| formula | symmetry | case | functional | remark | result |
|---|---|---|---|---|---|
| rhombohedral Ir$_2$MgMn | R$\bar{3}$m | - | r2SCAN | - | density of electronic states g(E) within roughly 0.4 eV on either side of the Fermi level 0.481 states/eV per atom; maximum local spin moment 3.563 μ_B |
| trigonal Pt$_3$Se$_5$Te$_3$Zr | P3m1 | - | vdW-DF-cx | - | density of electronic states g(E) within roughly 0.4 eV on either side of the Fermi level 0.321 states/eV per atom |
| SrRuO3 | Pnma | +3.38% shear strain between [010] and [100] | PBEsol | doubtful: the average over energy may be far from the value at the Fermi level itself, and can even change the other way | density of electronic states g(E) within roughly 0.4 eV on either side of the Fermi level 0.831 states/eV per atom |
| trigonal NbS$_7$SeW$_3$ | P3m1 | - | LDA | - | density of electronic states g(E) within roughly 0.4 eV on either side of the Fermi level 0.210 states/eV per atom |
| La2Y3PdPt | P-1 | +1.5% biaxial strain in the (001) plane | PBEsol | - | density of electronic states g(E) within roughly 0.4 eV on either side of the Fermi level 1.174 states/eV per atom; strain energy per atom 3.193 meV/atom; mean in-plane stress σ$_∥$ (positive = tensile) 1.206 GPa |
| Fe13Ge3 | Pm-3m | +0.75% uniaxial strain along [110] | PBEsol | - | density of electronic states g(E) within roughly 0.4 eV on either side of the Fermi level 0.972 states/eV per atom; spin polarisation of the electronic states near the Fermi level -2.32 %; maximum local spin moment 2.484 μ_B; strain energy per atom 0.398 meV/atom; σ$_{uniaxial}$ (tensile > 0) 1.562 GPa |
| orthorhombic Ca$_2$SiTe$_4$ | Cmmm | - | r²SCAN-L | - | density of electronic states g(E) within roughly 0.4 eV on either side of the Fermi level 0.255 states/eV per atom |
| MnFe11Pt4Pd2Ni2 | I4mm | - | BEEF-vdW | - | density of electronic states g(E) within roughly 0.4 eV on either side of the Fermi level 0.928 states/eV per atom; spin polarisation of the electronic states near the Fermi level -29.46 %; maximum local spin moment 2.918 μ_B |
| hexagonal NbSe$_8$W$_3$ | P$\bar{6}$m2 | - | GFN1-xTB (tight binding) | - | density of electronic states g(E) within roughly 0.4 eV on either side of the Fermi level 0.323 states/eV per atom; G$_H$ 28.91 GPa; isotropic Young's modulus in the Voigt–Reuss–Hill (VRH) scheme 73.59 GPa; elastic constant C$_{11}$ 153.9 GPa; elastic constant C$_{12}$ 27.86 GPa; elastic constant C$_{13}$ 13.98 GPa |
| tetragonal NbSeTa | P4mm | P4mm order with 27% unlike pairs | rVV10 | - | density of electronic states g(E) within roughly 0.4 eV on either side of the Fermi level 0.631 states/eV per atom; energy relative to the P4mm ordering with 54% unlike pairs 1.556 meV/atom |
| trigonal Ba$_3$FeMn$_2$O$_9$ | P3m1 | +1.5% biaxial strain in the (0001) plane | r²SCAN+rVV10 | - | density of electronic states g(E) within roughly 0.4 eV on either side of the Fermi level 0.468 states/eV per atom; spin polarisation of the electronic states near the Fermi level 33.24 %; maximum local spin moment 3.589 μ_B |
| monoclinic ordered Ga$_{0.5}$Al$_{0.5}$As$_{0.125}$P$_{0.125}$Sb$_{0.75}$ | Cm | - | r2SCAN | - | density of electronic states g(E) within roughly 0.4 eV on either side of the Fermi level 0.046 states/eV per atom |
| rhombohedral Co$_8$Hf$_3$Sc | R3m | - | r2SCAN | doubtful: a missing or small moment may come from starting with too little spin, or none | density of electronic states g(E) within roughly 0.4 eV on either side of the Fermi level 1.249 states/eV per atom |
| orthorhombic Fe$_2$Pd$_3$ | Cmcm | spins parallel | r2SCAN | - | density of electronic states g(E) within roughly 0.4 eV on either side of the Fermi level 0.767 states/eV per atom; spin polarisation of the electronic states near the Fermi level -65.56 %; maximum local spin moment 3.249 μ_B |
| monoclinic HfSbTe$_4$ | C2/m | C2/m order with 67% unlike pairs | LDA | - | density of electronic states g(E) within roughly 0.4 eV on either side of the Fermi level 0.479 states/eV per atom |
| tetragonal La$_3$Ni$_2$S$_6$ | I4/mmm | +2.4% biaxial strain in the (001) plane | r²SCAN+rVV10+SOC | - | density of electronic states g(E) within roughly 0.4 eV on either side of the Fermi level 0.478 states/eV per atom; strain energy per atom 14.39 meV/atom; mean in-plane stress σ$_∥$ (positive = tensile) 4.137 GPa |